formula  case  method  remark  Gibbs free energy change of the reaction at 298 K and 1 bar [kJ/mol]  Gibbs free energy change of the reaction at 500 K and 1 bar [kJ/mol]  Gibbs free energy change of the reaction at 700 K and 1 bar [kJ/mol]
gas-phase reaction SnCl2(NCMe) → SnCl2 + MeCN  NCMe: acetonitrile  ωB97M-V//PBE0-D3(BJ)  not checked against measurements  19  -10  -39